Calculations on an ordered monolayer of the alcohol C10H5F17O (R-OH → RO* + H*, R = 1H,1H,2H,2H-perfluorodecyl, H* on a surface anion) on bare (10-10)-oriented GaN surface (surface density 3.04 molecules per nm², 1 in each cell) with rev-vdW-DF2 (remark: this kind of calculation missed its lab check) yield a monolayer thickness (from the uncoated surface's top atom to the molecules', not counting H) of 12.3 Å. Calculations on an ordered monolayer of the carboxylic acid C7HF5O2 (R-COOH → RCOO* + ½ H2, R = pentafluorophenyl) on bare Ru(0001) surface (surface density 3.97 molecules per nm², 2 in each cell) with rev-vdW-DF2 (remark: this kind of calculation missed its lab check) yield a monolayer thickness (from the uncoated surface's top atom to the molecules', not counting H) of 8.3 Å. Calculations on an ordered monolayer of the sulfonic acid C8H18O3S (R-SO3H → RSO3* + ½ H2, R = octyl) on bare Ir(111) surface (surface density 3.93 molecules per nm², 1 in each cell) with rev-vdW-DF2 (remark: this kind of calculation missed its lab check) yield a monolayer thickness (from the uncoated surface's top atom to the molecules', not counting H) of 10.4 Å. Calculations on an ordered monolayer of the sulfonic acid C6H6O3S (R-SO3H → RSO3* + H*, R = phenyl, H* on a surface anion) on bare AlN(10-10) (3.24 molecules per nm², 1 per cell) with rev-vdW-DF2 (remark: this kind of calculation missed its lab check) yield a monolayer thickness (from the uncoated surface's top atom to the molecules', not counting H) of 6.0 Å. Calculations on an ordered monolayer of C6H6O (R-OH → RO* + H*, R = phenyl, H* on a surface anion) on pristine (001) facet of monoclinic-phase ZrO2 (surface density 2.48 molecules per nm², 2 in each cell) with rev-vdW-DF2 (remark: this kind of calculation missed its lab check) yield a monolayer thickness (from the uncoated surface's top atom to the molecules', not counting H) of 4.5 Å. With rev-vdW-DF2, we obtain for an ordered monolayer of the alcohol C10H5F17O (R-OH → RO* + H*, R = 1H,1H,2H,2H-perfluorodecyl, H* on a surface anion) on bare hexagonal La2O3(0001) (surface density 2.99 molecules per nm², 2 in each cell) (remark: this kind of calculation missed its lab check; includes a rearrangement of the surface) a monolayer thickness (from the uncoated surface's top atom to the molecules', not counting H) of 11.7 Å. With rev-vdW-DF2, we obtain for an ordered monolayer of the amine C12H27N (R-NH2 → RNH2*, R = dodecyl) on bare Ti(0001) surface (surface density 4.49 molecules per nm², 1 in each cell) (remark: this kind of calculation missed its lab check; r2SCAN+rVV10's magnetism here may be an artefact; without spin, though the layer may be magnetic) a monolayer thickness (from the uncoated surface's top atom to the molecules', not counting H) of 15.0 Å. With rev-vdW-DF2, we obtain for an ordered monolayer of the thiol C7H8S (R-SH → RS* + ½ H2, R = benzyl) on bare Pt(111) surface (surface density 3.75 molecules per nm², 1 in each cell) (remark: this kind of calculation missed its lab check) a monolayer thickness (from the uncoated surface's top atom to the molecules', not counting H) of 6.2 Å. Calculations on an ordered monolayer of the phosphonic acid C12H27O3P (R-PO(OH)2 → RPO3H* + ½ H2, R = dodecyl) on bare Pd(111) surface (surface density 5.09 molecules per nm², 1 in each cell) with rev-vdW-DF2 (remark: this kind of calculation missed its lab check; r2SCAN+rVV10's magnetism here may be an artefact) yield a monolayer thickness (from the uncoated surface's top atom to the molecules', not counting H) of 16.2 Å. With rev-vdW-DF2, we obtain for an ordered monolayer of the amine C4H11N (R-NH2 → RNH2*, R = butyl) on bare (100)-oriented TiC surface (surface density 4.29 molecules per nm², 2 in each cell) (remark: this kind of calculation missed its lab check) a monolayer thickness (from the uncoated surface's top atom to the molecules', not counting H) of 5.7 Å. Calculations on an ordered monolayer of the phosphonic acid C12H24F3O3P (R-PO(OH)2 → RPO3H* + ½ H2, R = 12,12,12-trifluorododecyl) on bare Rh(111) surface (surface density 3.22 molecules per nm², 1 in each cell) with rev-vdW-DF2 (remark: this kind of calculation missed its lab check) yield a monolayer thickness (from the uncoated surface's top atom to the molecules', not counting H) of 13.8 Å. With rev-vdW-DF2, we obtain for an ordered monolayer of the phosphonic acid C11H25O4P (R-PO(OH)2 → RPO3H* + ½ H2, R = 11-hydroxyundecyl) on bare Au(111) (3.92 molecules per nm², 2 per cell) (remark: this kind of calculation missed its lab check; without the herringbone reconstruction) a monolayer thickness (from the uncoated surface's top atom to the molecules', not counting H) of 13.6 Å.